First-principles data

Task: estimate the r²SCAN result for Mg5Ni3 (space group C2/c).
Answer: average Bader volume of Mg 6.7 Å^3 and average Bader volume of Ni 31.6 Å^3

Q: What does r²SCAN give for Zn3Au2Pd2 (space group C2/m)?
A: The mean ε2 over 800–2500 nm (interband only, no Drude term) is 30.

Q: What does r²SCAN give for Ag5Pt (space group Cmmm)?
A: The Drude plasma frequency is 6.73 eV, the Fermi-surface rms average of v_F is 10.9 ×10⁵ m/s, the ρλ is 12.6 ×10⁻¹⁶ Ω m², the minimum plasma frequency is 6.36 eV, the maximum Drude plasma frequency is 6.90 eV and the resistivity–mean free path product along the best axis is 11.7 ×10⁻¹⁶ Ω m².

Q: What does r²SCAN give for Pt2Y6S (space group P21/c)?
A: The formation energy is -1.1 eV/atom.

Q: What does r²SCAN give for AgCrTi (space group P4/nmm)?
A: The hyperbolic bandwidth is 0.00 eV and the mean ε2 over 800–2500 nm (interband only, no Drude term) is 46.

Q: What does r2SCAN+U give for V2P3O11 (space group P-1)?
A: The effective density of states for holes at T = 300 K is 7.9e+20 cm⁻³, the splitting between the top valence band and the next same-spin band is 0.08 eV and the magnitude of the VBM offset between spin channels is 1.82 eV.

Q: What does r2SCAN+rVV10 give for Th2CeLi3Te6 (space group C2/m)?
A: The 5d orbital population per Ce atom (occupied states) is 2.0, the 4f orbital population per Ce atom (occupied states) is 1.3, the band center ε_4f − E_F of occupied Ce states is -0.73 eV, the 6d orbital population per Th atom (occupied states) is 2.7, the 5f orbital population per Th atom (occupied states) is 0.5 and the band center ε_5f − E_F of occupied Th states is -2.66 eV.

Task: estimate the r²SCAN result for PdLa2N (space group Cmcm).
Answer: K_0 85 GPa

Task: estimate the r²SCAN result for CaMgNiH4 (space group P213).
Answer: average Bader volume of Ca 14.2 Å^3, average Bader volume of Mg 6.0 Å^3, average Bader volume of Ni 17.7 Å^3 and average Bader volume of H 9.3 Å^3

Q: What does r²SCAN give for Zn6CuMn2 (space group P6/mmm)?
A: The average Bader volume of Mn is 12.9 Å^3, the average Bader volume of Cu is 13.7 Å^3 and the average Bader volume of Zn is 14.2 Å^3.

Task: estimate the r²SCAN result for InZn3Ba4 (space group I4/mmm) (remark: metallic, and in good metals electrons carry most of the heat).
Answer: Pugh's ratio B/G 1.49, P-wave velocity V_P 2.95 km s⁻¹, S-wave velocity V_S 1.75 km s⁻¹, Debye-averaged speed of sound 1.94 km s⁻¹, θ_Debye 176 K and minimum lattice contribution to the thermal conductivity 0.33 W m⁻¹ K⁻¹

Q: What does r²SCAN give for Cu3F8 (space group P21/c)?
A: The first-neighbor distance r(Cu–F) is 1.85 angstrom.

Q: What does r2SCAN shifted to the HSE06 gap give for Si (space group C2/m)?
A: The refractive index n for 589 nm light polarised almost normal to the a–b plane is 3.62, the n_b(589 nm) is 3.78 and the RI at 589 nm (vibration direction 5° from a) is 4.18.
Experiment gives Si (Fd-3m) a refractive index of 3.42 (mid-infrared).

Q: What does r²SCAN give for Ga2Zn4Ba (space group Cmmm)?
A: The interband imaginary permittivity ε″ at 3 eV is 13 and the interband imaginary permittivity ε″ at 5 eV is 4.1.

Task: estimate the r2SCAN+U result for CoCuYBaO5 (space group P4/nmm).
Answer: 3d orbital population per Co atom (occupied states) 6.9, DOS-weighted average of E − E_VBM over occupied Co 3d states -4.50 eV, 2p orbital population per O atom (occupied states) 5.1 and DOS-weighted average of E − E_VBM over occupied O 2p states -2.65 eV

Task: estimate the r²SCAN result for PtNi4W (space group F-43m).
Answer: interband imaginary permittivity ε″ at 0.5 eV 83, interband imaginary permittivity ε″ at 0.75 eV 93, interband imaginary permittivity ε″ at 1 eV 74, interband imaginary permittivity ε″ at 1.25 eV 63, interband imaginary permittivity ε″ at 1.5 eV 43 and interband imaginary permittivity ε″ at 2 eV 38